crystal  symmetry  method  density-of-states mass of conduction electrons [mₑ]  electron effective density of states (Nc) at 300 K [cm^-3]  ΔE to next CB (same spin) [eV]  energy offset to the CBM of the other spin channel [eV]  hole mass [mₑ]  valence band DOS mass [mₑ]
NaTl3Np3S8  R-3m  r2SCAN+rVV10  3.6  1.7e+20  0.00  0.11  1.5  1.3